Simulation summary

At the r2SCAN on HSE06 geometries level, a Sc–Si defect pair (Sc_Hf–Si_Hf) in monoclinic hafnium dioxide in P2_1/c, #14 (charge -2, spin 1/2, about C1 symmetry, nucleus: O with 3 Hf at 2.07 to 2.13 Å, 2.8 Å from the atom with the most spin) shows a nuclear quadrupole coupling constant of ¹⁷O of 0.97 MHz and a net spin within the atom's Voronoi cell of 0.048 electrons.
According to r2SCAN on HSE06 geometries, a Sc–vacancy defect pair (Sc_Zr–V_O) in baddeleyite (zirconium oxide) (charge +2, spin 1/2, on the O site with 3 Zr at a mean 2.09 Å, about C1 symmetry, nucleus: O with 1 Sc at 2.17 Å and 2 Zr at 2.22 to 2.36 Å, with the most spin) has a nuclear quadrupole coupling constant of ¹⁷O of -11.6 MHz and a net spin within the atom's Voronoi cell of 0.695 electrons.
According to PBEsol on HSE06 geometries, a F–Ti defect pair (F_O–Ti_Hf) in hafnium zirconate in Pc, #7 (polar orthorhombic phase, Hf and Zr in alternate (001) planes, charge -1, spin 1, on the O site with 2 Hf and 1 Zr at a mean 2.11 Å, about C1 symmetry, nucleus: O with 1 Hf at 2.10 Å, 2 Zr at 2.13 to 2.18 Å and 1 Ti at 2.20 Å, 2.2 Å from the atom with the most spin) (remark: the sign means little, as η is near 1) has a nuclear quadrupole coupling constant of ¹⁷O of 0.43 MHz.
At the r2SCAN on HSE06 geometries level, Ga on Al's site next to interstitial Cu in α-Al2O3 in R-3c (charge +2, spin 1/2, about C1 symmetry, nucleus: O with 4 Al at 1.90 to 2.10 Å and 1 Cu at 2.00 Å, 2.0 Å from the atom with the most spin) shows a nuclear quadrupole coupling constant of ¹⁷O of 1.90 MHz and a net spin within the atom's Voronoi cell of 0.046 electrons.